Task: estimate the SOGGA result for Cr_Ga in L12 Fe3Ga (1 in every 8 substituted) (remark: doubtful).
Answer: ΔE_sub 1.06 eV

Task: estimate the SOGGA result for a (110)-oriented TaWSi4 surface in P4/mmm, tetragonal (t_film = 11.4 Å).
Answer: density of electronic states g(E) within roughly 0.2 eV on either side of the Fermi level 0.553 states/eV per atom

Task: estimate the DFT-PBEsol result for Cd5SSeTe3 in R3m, rhombohedral.
Answer: bulk modulus B 46 GPa

Q: What does LAK give for the (010) surface of Ag2HgSiS3Te in Cm (11.9 Å film) (remark: doubtful: it includes the strain energy of another functional's geometry)?
A: The surface energy per unit area is 0.26 J m-2.

Task: estimate the hybrid DFT (HSE06) result for Al_Ag^{0} in AgCu4Al3 in Pmma, orthorhombic (relative to the pure elements, supercell of 32 atoms) (remark: doubtful: it includes the strain energy of another functional's geometry).
Answer: defect formation energy -0.35 eV

Q: What does DFT (r2SCAN) give for Cu2SiS2Se in Imm2, orthorhombic?
A: The E_form is -0.50 eV atom⁻¹.

Q: What does rSCAN give for Hf2PtPb in P4/mmm, tetragonal (remark: doubtful: it includes the strain energy of another functional's geometry)?
A: The mixing enthalpy with respect to Pm-3m Hf3Pb and Pm-3m Pt3Pb is -328.5 meV/atom.

Q: What does r2SCAN+rVV10 give for Br_Te (site 3 of 4) in Mg3Zn5Se4Te4 in Pm, monoclinic (1 in every 8 substituted) (remark: doubtful: it includes the strain energy of another functional's geometry)?
A: The ΔE_sub is 0.77 eV.

Q: What does DFT (r2SCAN) give for Ba2Bi2O2Te3 in C2/m, monoclinic (remark: doubtful)?
A: The average electron effective mass is 0.28 mₑ.

Q: What does rMS-RPBEl give for Mo3Ge4Si2 in C2/m, monoclinic?
A: The density of electronic states g(E) within roughly 0.4 eV on either side of the Fermi level is 0.175 states/eV per atom.

Q: What does rVV10 give for a sheet of GaTe in R-3m (1 layer)?
A: The electron affinity χ is 4.12 eV.

Q: What does hybrid DFT (HSE06) give for Al3BP3As in Pmm2, orthorhombic?
A: The a-axis lattice constant is 3.698 Å, the b is 7.511 Å and the lattice parameter c is 5.340 Å.